First-principles data

PET-MAD-S 1.6 (machine-learned potential) run on LaAlBr6 (Fm-3m, #225) finished: isotropic shear modulus μ (Hill approximation) = 15.86 GPa, E_VRH = 41.16 GPa, C11 = 80.72 GPa, C12 = 10.49 GPa, C44 = 8.71 GPa, Poisson's ratio (Hill) = 0.298
EAM (force field) run on AlZr3Ti2 (P4/mmm, #123) finished: isotropic shear modulus μ (Hill approximation) = 24.26 GPa, E_VRH = 66.86 GPa, C11 = 142.3 GPa, C12 = 58.85 GPa, C13 = 86.33 GPa, C33 = 90.39 GPa
PET-OMat-S (machine-learned potential) run on YAuAgMg (F-43m) finished: isotropic shear modulus μ (Hill approximation) = 11.74 GPa, E_VRH = 33.38 GPa, C11 = 87.57 GPa, C12 = 62.57 GPa, C44 = 11.26 GPa, Poisson's ratio (Hill) = 0.421
PET-OMat-S (machine-learned potential) run on Nb3Ni (Pm-3n, #223) finished: isotropic shear modulus μ (Hill approximation) = 74.73 GPa, E_VRH = 196.2 GPa, C11 = 333.7 GPa, C12 = 95.38 GPa, C44 = 54.18 GPa, Poisson's ratio (Hill) = 0.313
PET-MAD-S 1.6 (machine-learned potential) run on SrLaAg2P2 (P-3m1, #164) finished: isotropic shear modulus μ (Hill approximation) = 32.36 GPa, E_VRH = 83.05 GPa, C11 = 119.8 GPa, C12 = 50.84 GPa, C13 = 42.70 GPa, C33 = 77.96 GPa
LDA run on BeLiVO4 (I-4) finished: isotropic shear modulus μ (Hill approximation) = 41.21 GPa, E_VRH = 102.0 GPa, C11 = 106.7 GPa, C12 = 33.72 GPa, C13 = 47.83 GPa
PET-OMat-S (machine-learned potential) run on TaNi2In (Fm-3m, #225) finished: isotropic shear modulus μ (Hill approximation) = 54.02 GPa, E_VRH = 147.3 GPa, C11 = 214.3 GPa, C12 = 161.4 GPa, C44 = 86.87 GPa, Poisson's ratio (Hill) = 0.363
SevenNet-0 (machine-learned potential) run on MgSrPdAg (R3m, #160) finished: isotropic shear modulus μ (Hill approximation) = 18.37 GPa, E_VRH = 48.26 GPa, C11 = 82.32 GPa, C12 = 40.75 GPa, C13 = 23.49 GPa, C33 = 59.58 GPa
GGA-PBEsol run on BaCu2GeS3Se (P1, #1) finished: isotropic shear modulus μ (Hill approximation) = 20.15 GPa, E_VRH = 52.90 GPa, Poisson's ratio (Hill) = 0.313, polycrystalline P-wave velocity = 3.929 km/s, transverse acoustic velocity v_T in polycrystalline form = 2.051 km/s
PET-MAD-S 1.6 (machine-learned potential) run on LaTiAs (P4/nmm) finished: isotropic shear modulus μ (Hill approximation) = 32.21 GPa, E_VRH = 82.13 GPa, C11 = 109.5 GPa, C12 = 75.02 GPa, C13 = 36.49 GPa, C33 = 68.65 GPa
PET-OMat-S (machine-learned potential) run on CdAu2Al (P4/mmm, #123) finished: isotropic shear modulus μ (Hill approximation) = 13.56 GPa, E_VRH = 38.80 GPa, C11 = 101.9 GPa, C12 = 93.19 GPa, C13 = 84.89 GPa, C33 = 113.5 GPa
MACE-MPA-0 (machine-learned potential) run on CdZn4SSe4 (R3m) finished: isotropic shear modulus μ (Hill approximation) = 22.54 GPa, E_VRH = 59.27 GPa, C11 = 88.73 GPa, C12 = 36.31 GPa, C13 = 31.53 GPa, C33 = 105.3 GPa
GGA-PBEsol run on Zn2STe (P3m1, #156) finished: isotropic shear modulus μ (Hill approximation) = 26.88 GPa, E_VRH = 70.18 GPa, C11 = 97.06 GPa, C12 = 42.97 GPa, C13 = 34.87 GPa
MACE-MPA-0+D3(BJ) (machine-learned potential) run on HfGeO4 (I41/amd) finished: isotropic shear modulus μ (Hill approximation) = 79.49 GPa, E_VRH = 211.7 GPa, C11 = 363.2 GPa, C12 = 85.93 GPa, C13 = 142.3 GPa, C33 = 443.9 GPa
MACE-MPA-0+D3(BJ) (machine-learned potential) run on InGa2TeSe2 (P3m1, #156) finished: isotropic shear modulus μ (Hill approximation) = 17.17 GPa, E_VRH = 43.01 GPa, C11 = 70.57 GPa, C12 = 23.47 GPa, C13 = 12.17 GPa, C33 = 39.02 GPa
MACE-MPA-0 (machine-learned potential) run on Hf2W2N3 (Imm2, #44) finished: isotropic shear modulus μ (Hill approximation) = 97.53 GPa, E_VRH = 260.2 GPa, Poisson's ratio (Hill) = 0.334, polycrystalline P-wave velocity = 5.115 km/s, transverse acoustic velocity v_T in polycrystalline form = 2.554 km/s, θ_D from elastic constants = 370.9 K
MACE-MPA-0 (machine-learned potential) run on Ba2SrTi3O9 (P3m1, #156) finished: isotropic shear modulus μ (Hill approximation) = 54.04 GPa, E_VRH = 139.7 GPa, C11 = 246.8 GPa, C12 = 73.14 GPa, C13 = 37.56 GPa, C33 = 223.5 GPa
SevenNet-l3i5 (machine-learned potential) run on SrAgPtSi2 (I-4m2, #119) finished: isotropic shear modulus μ (Hill approximation) = 32.89 GPa, E_VRH = 88.39 GPa, C11 = 138.6 GPa, C12 = 52.36 GPa, C13 = 82.73 GPa, C33 = 143.5 GPa
PET-MAD-S 1.6 (machine-learned potential) run on ZrNbAl3Ga (R3m) finished: isotropic shear modulus μ (Hill approximation) = 96.17 GPa, E_VRH = 231.3 GPa, Γ-point frequency of the computational cell's topmost phonon branch = 520.9 cm-1, energy of mixing ΔE_mix (reference states: ZrNbAl4 and ZrNbGa4, both in space group F-43m) = -18.53 meV per atom, Poisson's ratio (Hill) = 0.203, polycrystalline P-wave velocity = 6.728 km/s
MACE-MPA-0 (machine-learned potential) run on Zr2PdNi3Al2 (P3m1, #156) finished: isotropic shear modulus μ (Hill approximation) = 64.08 GPa, E_VRH = 167.8 GPa, C11 = 231.8 GPa, C12 = 108.5 GPa, C13 = 98.08 GPa, C33 = 249.5 GPa
PET-OMAD-S (machine-learned potential) run on HfWSi (Pnma, #62) finished: isotropic shear modulus μ (Hill approximation) = 118.2 GPa, E_VRH = 294.3 GPa, Poisson's ratio (Hill) = 0.245, polycrystalline P-wave velocity = 5.130 km/s, transverse acoustic velocity v_T in polycrystalline form = 2.979 km/s, θ_D from elastic constants = 388.7 K
LDA run on Mg3BN3 (P4/mmm, #123), 10 GPa finished: isotropic shear modulus μ (Hill approximation) = 41.66 GPa, E_VRH = 115.5 GPa, C11 = 366.5 GPa, C12 = 66.38 GPa, C13 = 78.00 GPa
PET-OMat-S (machine-learned potential) run on Sc3CoPd2Ag3Zn3 (Imm2, #44) finished: isotropic shear modulus μ (Hill approximation) = 16.22 GPa, E_VRH = 46.15 GPa, Γ-point frequency of the computational cell's topmost phonon branch = 229.1 cm-1, energy of mixing ΔE_mix (reference states: ScPdAgZn and ScCoAgZn, both in space group F-43m) = -6.030 meV per atom, Poisson's ratio (Hill) = 0.423, polycrystalline P-wave velocity = 3.963 km/s
GGA-PBEsol run on Ta2MoSi (Ama2) finished: isotropic shear modulus μ (Hill approximation) = 123.9 GPa, E_VRH = 315.5 GPa, Poisson's ratio (Hill) = 0.273, polycrystalline P-wave velocity = 5.543 km/s, transverse acoustic velocity v_T in polycrystalline form = 3.096 km/s, θ_D from elastic constants = 410.6 K